formula  space group  case  theory  remark  top zone-centre optical mode [cm^-1]
TiSiC2  R3m  -2% (0001) biaxial strain  DFT (r2SCAN)  without LO-TO splitting  783
PbCaZrSnO6  F-43m  -  MACE-MPA-0 (machine-learned potential)  without LO-TO splitting  791